Computed values

Formula & Symmetry & Method & Energy of mixing ΔE$_{mix}$ (reference states: PbSe and SnSe, both in space group Fm$\bar{3}$m) [meV atom⁻¹] \\
\hline
SnPb3Se4 & Pm-3m & DFT (PBE) & 4.954 \\
Sn$_3$PbSe$_4$ & Pm$\bar{3}$m & AM05 & 6.083 \\